- AlSc (space group Pm3̄m), solute K atoms, rich limits from the elemental reference phases or the onset of spontaneous vacancy formation, neglecting secondary compound phases: DFT-r2SCAN (remark: this method missed its lab check; may not be converged with the cell's size; this route is in doubt) equilibrium activation energy of diffusion by Sc vacancies, from its most stable site (Sc-rich) 2.98 eV, equilibrium activation energy of diffusion by Sc vacancies, from its most stable site (Al-rich) 2.00 eV